| Compound | Symmetry | Case | Method | Remark | Result | observed |
|---|---|---|---|---|---|---|
| SnGeO4 | #164 | - | rVV10 | - | density ρ 5.609 g cm⁻³; average nearest-neighbor distance 2.055 Å; a-axis length 3.105 Å; unit-cell parameter c 9.053 Å; ⟨d⟩ from the O site to its 3 NNs 2.055 Å | - |
| titania-II | - | +0.8% uniaxial strain along [001] | optB88-vdW | doubtful: the differences between the cells may be largely numerical noise or rounding | electron effective mass 2.05 m0 | unstrained TiO2 (anatase, I41/amd): electron mass = 1 m_e (smallest effective mass, slightly oxygen-deficient) |
| CuCdSe2 | R3m | - | LDA | - | N(E) within ~0.2 eV of EF 0.575 states/eV per atom; mean Fermi velocity ⟨vF⟩ 4.053 10⁵ m/s | - |
| SiGe | #12 | - | GGA-PBEsol | - | average volume per atom 21.4 Å³/atom | - |
| SnPtS2Se2 | - | 2D sheet | PW91 | - | ionization potential (IP) 5.53 eV | - |
| Ca3P2 | P-3m1 | +2% uniaxial strain along [11-20] | GGA-PBEsol | - | average volume per atom 25.0 Å³/atom | - |
| RuIr2NbO8 | #44 | - | SevenNet-l3i5 (machine-learned potential) | - | lowest ω_opt(Γ) (< 0 if imaginary) 85.03 1/cm | - |
| wurtzite gallium(III) arsenide | #186 | - | GGA-PBE | - | C33 138.1 GPa; C44 32.47 GPa; VRH Poisson's ratio 0.229; theoretical Vickers hardness (Hv, empirical model) 6.029 GPa; longitudinal acoustic velocity (polycrystalline average) 4.742 km s⁻¹; S-wave velocity of the polycrystalline material 2.811 km s⁻¹ | GaAs (F-43m): Poisson's ratio = 0.24, Knoop hardness = 750 kgf/mm² (300 K), longitudinal speed of sound = 5.24 km/s, transverse speed of sound = 3.35 km/s (300 K) |
| Ga3SbN4 | #38 | - | GFN1-xTB (tight binding) | doubtful: it relaxed to a cell whose proportions differ from the given one's by over 8%; without LO-TO splitting | ω_max(Γ) 590 1/cm | - |
| Nb2Mo2SSe7 | #156 | - | GGA-PBE | doubtful: it includes the strain energy of another functional's geometry | formation energy -0.78 eV per atom | - |
| InGaSe2 | #160 | +4.5% uniaxial strain along [1-100], other dimensions held | rev-vdW-DF2 | - | lowest ω_opt(Γ) (< 0 if imaginary) 42.68 1/cm | - |
| NaHZnP2O7 | #2 | -1.5% uniaxial strain along [100] | SevenNet-l3i5 (machine-learned potential) | - | energy difference ΔE with respect to the unstrained lattice 0.511 meV/atom; uniaxial stress σ (positive in tension) -0.982 GPa | - |